At the r2SCAN+rVV10 level, YZrBi (P4/nmm) shows a G of 38.5 GPa, an elastic modulus of 99.7 GPa, a Poisson coefficient of 0.29, a ρ of 8.16 g/cm³, an incompressibility K of 80.4 GPa and a universal anisotropy of 1.2. According to r2SCAN, TaCoNi4 (F-43m) has an interband contribution to ε2 at 3 eV of 20 and an interband contribution to ε2 at 5 eV of 9.5. According to r2SCAN+rVV10, BaPTe3 (P21/c) has an energy spacing of the two uppermost valence bands of 0.00 eV. According to r2SCAN+rVV10 shifted to the HSE06 gap, Ga2TeSeS (Cc) has a calculated offset of the absorption onset above the band gap of 0.11 eV, a threshold energy for direct absorption of 10 per micrometer of 3.12 eV, a direct optical absorption coefficient α at λ = 589 nm of 0.00 per μm and a photovoltaic efficiency limit of a 0.5 μm film from direct optical transitions of 13.4 %. According to r2SCAN, Zr8Al2C3N3 (P-3m1) has a mean Bader effective charge QB of Zr of 1.75 e, a mean Bader effective charge QB of Al of -0.95 e, a mean Bader effective charge QB of C of -2.07 e and a mean Bader effective charge QB of N of -1.97 e. At the r2SCAN level, CaAg2F8 (P4/mcc) shows an electron band mass of 2.40 mₑ. According to r2SCAN+rVV10, Ag2HgI3Br (Cm) has an EFG Vzz (Ag) of -1.95 ×10²¹ V/m², an asymmetry parameter of the electric field gradient at Ag of 0.46, an EFG Vzz (Br) of -14.4 ×10²¹ V/m², an asymmetry parameter of the electric field gradient at Br of 1, an absolute value of the nuclear quadrupole coupling constant of bromine of 107 MHz and a position of the highest-frequency peak in the bromine NQR spectrum of 61.9 MHz. At the r2SCAN level, Mg2Ir5InB2 (P4/mbm) shows an abs. cross section per particle volume (small sphere in water, 400–700 nm) of 16 μm²/μm³ and an abs. cross section per particle volume (small sphere in water, 700–1350 nm) of 8.1 μm²/μm³.